DFT results

Within r²SCAN, Sc2Mg3Co3 (R-3m) is found to have a crystal density of 3.99 g cm⁻³, a decomposition energy (negative if stable) of 135 meV atom⁻¹, a crystal binding energy relative to isolated atoms of 3.46 eV atom⁻¹ and a DOS at EF of 0.50 per eV per atom.

Within r²SCAN, CuPd₂F₆ (#60) is found to have an enthalpy of formation of -1.5 eV atom⁻¹.

La₂CoSb₃ (#2) was studied in a learned potential, on a structure that the potential relaxed and DFT didn't, where its equilibrium volume V0 from ML force field relaxation only (no DFT relaxation) equals 27.58 Å³ per atom, its ΔEf with both energy and relaxation from an ML potential instead of DFT equals -0.927 eV atom⁻¹ and its ML-potential decomposition energy (negative if stable, structure relaxed by the potential and not by DFT) equals 99 meV atom⁻¹.

Within r²SCAN+rVV10, xenon dibromide (#65) is found to have a magnetic moment of 0.0 μB/atom.